Computed values

* a-In–Ga–Zn–O with cation ratio In:Ga:Zn = 4:2:3, In atom (with a share of the trapped electrons; neighbours O at 2.12, 2.20, 2.21, 2.23 and 2.29 Å; nearest metal In at 2.81 Å; 2.09 Å from the defect) at an O vacancy (charge 0; the missing O was bonded to 3 In; nearest metals In at 1.5 Å, In at 2.1 Å, In at 2.5 Å, Zn at 2.8 Å and Zn at 3.3 Å): HSE06 ΔSCF on r2SCAN geometries (remark: not checked against measurements; a learned potential made the glass) XPS chemical shift ΔE_b of the In 3d level relative to its mean in the defect-free film -0.52 eV